Within SevenNet-0 (machine-learned potential), ordered In$_{0.5}$Al$_{0.5}$Te (R$\bar{3}$m) is found to have a bulk modulus of 32 GPa. Within EAM (force field), Fe$_{2}$Pd$_{7}$Pt$_{3}$ (C2/m) (at the lattice parameters of Fe$_{2}$Pt$_{3}$Ni$_{7}$) is found to have a bulk modulus of 489 GPa. Ta4Nb5 (I4/mmm) was studied in DFT (r2SCAN), where its bulk modulus equals 187 GPa. RbVN2 (Fd-3m) (on the lattice of CsVN2) was studied in SG4, where its bulk modulus equals 101 GPa. Ag$_{5}$Pt (C2/m) was studied in SevenNet-0 (machine-learned potential), where its bulk modulus equals 107 GPa. Within BEEF-vdW, CuNaSe (P6$_{3}$/mmc) is found to have a bulk modulus of 40 GPa. Ce$_{2}$CoNNi (P4/mmm) was studied in MACE-MPA-0 (machine-learned potential), where its bulk modulus equals 104 GPa. Within DFT (PBEsol), PtTi$_{5}$ (C2/m) (at the lattice parameters of V$_{5}$Pt) is found to have a bulk modulus of 261 GPa. Within DFT (r2SCAN), Hf$_{4}$Mo$_{3}$ (R$\bar{3}$m) is found to have a bulk modulus of 144 GPa. Within hybrid DFT (HSE06), CuIn$_{3}$Sc$_{2}$ (P3m1) is found to have a bulk modulus of 73 GPa. Within DFT (PBEsol), Al$_{6}$CoCu$_{3}$ (P3m1) is found to have a bulk modulus of 125 GPa. Within hybrid DFT (HSE06), Al$_{4}$Co$_{3}$Pt (Pmmm) is found to have a bulk modulus of 201 GPa.